First-principles data

| crystal | symmetry | functional | total magnetic moment per atom [μ_B/atom] |
|---|---|---|---|
| ordered HgTe$_{0.5}$S$_{0.5}$ | I$\bar{4}$2d, tetragonal | r²SCAN | 0.00 |
| Mg2FeSbO6 | R3 | r2SCAN+U | 0.00 |
| Al11O15N | P1 | r2SCANh | 0.00 |
| Cu$_{2}$GeO$_{3}$ | C222$_{1}$, orthorhombic | HSE06 | 0.00 |
| GeTe | P2$_{1}$3, cubic | r²SCAN | 0.00 |
| MgTiON | P4/mmm, tetragonal | r²SCAN | 0.00 |
| MgZn$_{2}$Al$_{2}$Ge$_{2}$ | P$\bar{3}$m1, trigonal | PBEsol | 0.00 |
| FeRhO$_{3}$ | C2/m, monoclinic | r2SCAN+U | 0.00 |
| Ba$_{3}$Ga$_{2}$Ge$_{4}$ | C2/m, monoclinic | r²SCAN | 0.00 |
| LiCoAs | P4/nmm, tetragonal | r²SCAN | 0.00 |
| PtSbTe$_{3}$ | R$\bar{3}$m, rhombohedral | r2SCAN+D4 | 0.00 |
| MgOs$_{2}$O$_{6}$ | P4$_{2}$/mnm, tetragonal | r²SCAN | 0.00 |